Calculated properties

At the PBE+D3(BJ) level, TiSeTe (P-3m1) shows an electronic density of states near the Fermi level (within about 0.2 eV) of 0.477 states/eV per atom.